Computed values

| Crystal | Symmetry | Method | Calculated bandgap energy [eV] | observed |
|---|---|---|---|---|
| orthorhombic KBaBiSb2 | No. 44 | r2SCAN+rVV10 | 0.00 | - |
| orthorhombic tungsten oxytrichloride (WOCl3) | No. 71 | DFT-r2SCAN | 0.60 | - |
| tetragonal rubidium niobate (RbNbO3) | No. 99 | DFT-HSE06 | 2.87 | - |
| Rb2AgBiF6 | Fm-3m | DFT-HSE06 | 3.98 | - |
| rhombohedral SrAsH | No. 160 | DFT-r2SCAN | 1.00 | - |
| olivine-type Lu2ZnS4 | - | GW (G₀W₀@r2SCAN) | 3.92 | band gap 3.7 eV (olivine type) |
| orthorhombic CsHgCl3 | No. 25 | DFT-HSE06 | 3.14 | - |
| tetragonal CaTiN2 | No. 129 | DFT-HSE06 | 1.94 | - |
| tetragonal zinc tetracyanoplatinate (ZnPt(CN)4) | No. 111 | DD-r2SCANH with spin-orbit coupling | 4.55 | - |
| BaO | R3m | DD-r2SCANH with spin-orbit coupling | 4.39 | BaO (Fm-3m): band gap 4.2 eV (single crystal) |
| tetragonal PbCeV2O8 | No. 119 | DFT-HSE06 | 1.70 | - |
| CuI | P3m1 | r2SCAN+D4 | 2.14 | CuI (sphalerite, F-43m): band gap 2.95 eV (298 K, direct) |